{"formula": "GdIn", "sg": "Pm-3m, #221", "case": "using the CaIn cell parameters", "xc": "PBEsol+SOC", "remark": "doubtful", "DOS near EF (about ±0.2 eV) [states/eV per atom]": 1.355}
{"formula": "Cs2GaI6Li", "sg": "P4/mmm, #123", "xc": "PBE+D4", "DOS near EF (about ±0.2 eV) [states/eV per atom]": 0.252}
{"formula": "NbSi6Ta2", "sg": "C222, #21", "case": "+2.25% shear deformation between [100] and [001]", "xc": "DFT-PBE", "DOS near EF (about ±0.2 eV) [states/eV per atom]": 0.374, "energy relative to the unstrained structure [meV per atom]": 3.238, "τ_shear [GPa]": 3.087}
{"formula": "N5NbTi2Zr2", "sg": "C2/m, #12", "case": "-3% (001) biaxial strain", "xc": "DFT-PBEsol", "DOS near EF (about ±0.2 eV) [states/eV per atom]": 0.368, "energy relative to the unstrained structure [meV per atom]": 35.26, "average in-plane stress (σxx + σyy)/2 (tensile > 0) [GPa]": -18.40}
{"formula": "CuMnTe2", "sg": "P-3m1, #164", "xc": "DFT-PBEsol", "DOS near EF (about ±0.2 eV) [states/eV per atom]": 0.651, "mean carrier speed at the Fermi energy [10⁵ m/s]": 4.042, "electron spin polarization in an energy window around EF [%]": -19.37, "maximum atom-resolved spin moment [Bohr magnetons]": 3.594}
{"formula": "FeCoSi4", "sg": "R-3m", "case": "-2.4% uniaxial strain along [1-100]", "xc": "DFT-PBEsol", "DOS near EF (about ±0.2 eV) [states/eV per atom]": 0.593, "energy relative to the unstrained structure [meV per atom]": 2.879, "uniaxial stress (+ tensile, − compressive) [GPa]": -3.107}
{"formula": "AuCu3As2", "sg": "P-4m2", "xc": "RPBE", "DOS near EF (about ±0.2 eV) [states/eV per atom]": 0.343}
{"formula": "Mo6W", "sg": "R-3, #148", "case": "-1% (0001) biaxial strain", "xc": "DFT-PBEsol", "DOS near EF (about ±0.2 eV) [states/eV per atom]": 0.598, "energy relative to the unstrained structure [meV per atom]": 4.308, "average in-plane stress (σxx + σyy)/2 (tensile > 0) [GPa]": -4.292}
{"formula": "Al2CoNi", "sg": "P4/mmm, #123", "case": "(110) plane strained biaxially by -3.6%, remaining dimensions unchanged", "xc": "DFT-PBEsol", "DOS near EF (about ±0.2 eV) [states/eV per atom]": 0.580, "mean carrier speed at the Fermi energy [10⁵ m/s]": 4.219, "maximum atom-resolved spin moment [Bohr magnetons]": 0.000, "energy relative to the unstrained structure [meV per atom]": 38.55, "average in-plane stress (σxx + σyy)/2 (tensile > 0) [GPa]": -15.94}
{"formula": "Au3In4Sn2", "sg": "P-3m1, #164", "case": "ordering with P-3m1 symmetry, 33% of pairs unlike", "xc": "DFT-PBE", "DOS near EF (about ±0.2 eV) [states/eV per atom]": 0.355}
{"formula": "IrSi2Ti", "sg": "Pmc21, #26", "xc": "DFT-PBEsol", "remark": "doubtful: the average over energy may be far from the value at the Fermi level itself, and can even change the other way", "DOS near EF (about ±0.2 eV) [states/eV per atom]": 0.609}
{"formula": "CGeSiSn", "sg": "Pmm2, #25", "case": "external pressure of 4.5 GPa", "xc": "LAK", "DOS near EF (about ±0.2 eV) [states/eV per atom]": 0.220, "mean carrier speed at the Fermi energy [10⁵ m/s]": 9.171}
{"formula": "B2HgLi", "sg": "P-6m2, #187", "case": "external pressure of 6 GPa", "xc": "RPBE+D3", "DOS near EF (about ±0.2 eV) [states/eV per atom]": 0.309, "mean carrier speed at the Fermi energy [10⁵ m/s]": 5.950}
{"formula": "bcc gold", "xc": "DFT-PBEsol", "DOS near EF (about ±0.2 eV) [states/eV per atom]": 0.281, "mean carrier speed at the Fermi energy [10⁵ m/s]": 14.07, "energy relative to the face-centred cubic (fcc) structure [meV per atom]": 19.37}
{"formula": "NdPt2Si2", "sg": "I4/mmm, #139", "xc": "DFT-PBEsol", "DOS near EF (about ±0.2 eV) [states/eV per atom]": 1.550, "electron spin polarization in an energy window around EF [%]": 49.69, "maximum atom-resolved spin moment [Bohr magnetons]": 2.997}
{"formula": "CoNi3GeSi3", "sg": "Pm", "case": "at 3 GPa", "xc": "r2SCAN+rVV10", "DOS near EF (about ±0.2 eV) [states/eV per atom]": 0.252}
{"formula": "Pd2GaSb", "sg": "Pmn21", "case": "on the lattice of Ni2GaSb", "xc": "DFT-PBEsol", "DOS near EF (about ±0.2 eV) [states/eV per atom]": 0.215}
{"formula": "KSrAl7Ge", "sg": "P4mm", "xc": "DFT-PBE", "remark": "doubtful", "DOS near EF (about ±0.2 eV) [states/eV per atom]": 0.300}
{"formula": "BiDyPt", "sg": "F-43m, #216", "xc": "DFT-PBE", "remark": "doubtful: the result may have an error that comes from the set-up or the analysis", "DOS near EF (about ±0.2 eV) [states/eV per atom]": 2.690, "mean carrier speed at the Fermi energy [10⁵ m/s]": 0.581, "electron spin polarization in an energy window around EF [%]": -91.27}
{"formula": "TiCrO2Cl2", "sg": "Pmm2", "xc": "r2SCAN+rVV10", "DOS near EF (about ±0.2 eV) [states/eV per atom]": 0.433, "electron spin polarization in an energy window around EF [%]": 100, "maximum atom-resolved spin moment [Bohr magnetons]": 2.571}
{"formula": "AsGa2N", "sg": "R3m, #160", "xc": "DFT (LDA)", "DOS near EF (about ±0.2 eV) [states/eV per atom]": 0.133}
{"formula": "Hg", "sg": "P6/mmm", "case": "+1.6% uniaxial strain along [0001]", "xc": "PBE+D3", "remark": "doubtful", "DOS near EF (about ±0.2 eV) [states/eV per atom]": 0.157}
{"formula": "Al2NiTi", "sg": "Pmc21, #26", "case": "using the TiPtAl2 cell parameters", "xc": "DFT-PBEsol", "DOS near EF (about ±0.2 eV) [states/eV per atom]": 0.813}
{"formula": "WP2", "sg": "C2/m", "case": "-0.75% uniaxial strain along [100]", "xc": "DFT-PBEsol", "DOS near EF (about ±0.2 eV) [states/eV per atom]": 0.268, "energy relative to the unstrained structure [meV per atom]": 1.057, "uniaxial stress (+ tensile, − compressive) [GPa]": -3.076}